DFT results

We ran HSE06 + spin-orbit coupling on electrons in CrW3O12 (P1) and found that its Seebeck coefficient S at T = 600 K and doping concentration 1e+18 cm⁻³ is -792 uV/K, its Seebeck coefficient S at T = 600 K and doping concentration 1e+19 cm⁻³ is -593 uV/K, its Seebeck coefficient S at T = 600 K and doping concentration 1e+20 cm⁻³ is -395 uV/K and its Seebeck coefficient S at T = 600 K and doping concentration 1e+21 cm⁻³ is -198 uV/K.